First-principles data

Ru(cyclo[C(CHCH3)CHCHCHCH])(dmpd) adsorbed on Ru(0001), dmpd: 2,4-dimethylpentadienyl
functional: rev-vdW-DF2
Ru-H bond length within the adsorbate: 1.93 Å

RuH(PF3)2 adsorbate on RuAl(100), Al-terminated
functional: rev-vdW-DF2
Ru-H bond length within the adsorbate: 1.75 Å